DFT results

PBEsol on rescaled r²SCAN geometries gives the Ru-S pair (Ru on Cu's site and S on Cu's site) in Cu (Fm-3m) (108-site supercell) (remark: not checked against measurements; only an order of magnitude, with no vibrational entropy) a log₁₀ K_pair at 100 °C (dilute-limit equilibrium ratio of pair concentration to the product of isolated-solute concentrations, all per host atom) of 4.0 and a log₁₀ K_pair at 400 °C (dilute-limit equilibrium ratio of pair concentration to the product of isolated-solute concentrations, all per host atom) of 2.8.